Calculated properties

We ran PBE+D3(BJ) on BeBrCl [Ima2] (1 + 1 superlattice) and found that its average distance from Cl to its 2 nearest neighbors is 2.026 Å.